DFT results

formula & symmetry & case & method & DOS within ~0.4 eV of E$_{F}$ [states/eV per atom] \\
\hline
Ti$_{2}$WPd$_{3}$Ge$_{3}$ (titanium tungsten palladium germanide) & #38 & neutral germanium monovacancy (next to 6 Pd, 2 Ti and 1 W), supercell of 36 atoms & AM05 & 0.726 \\